Calculated properties

crystal	space group	system	method	result
Co2ScO6	No. 162	-	PET-OMat-S (machine-learned potential)	c44 88.16 GPa; VRH Poisson's ratio 0.306; speed of sound (longitudinal, polycrystalline) 7.396 km s⁻¹; transverse wave speed cT in a polycrystalline solid 3.908 km s⁻¹; ΘD (elastic) 601.2 K
Sr2IrPt3In4	No. 115	-	GAM	average volume per atom 24.8 Å^3/atom
HgGaAlSe3Te	No. 1	-	SevenNet-l3i5 (machine-learned potential)	G_VRH 14.70 GPa; E_VRH 37.63 GPa; VRH Poisson's ratio 0.280; speed of sound (longitudinal, polycrystalline) 2.974 km s⁻¹; transverse wave speed cT in a polycrystalline solid 1.644 km s⁻¹; ΘD (elastic) 177.8 K
Lu2Cu2S5	No. 84	keeping the La2Cu2S5 lattice	HSE	calculated electronic band gap 0.00 eV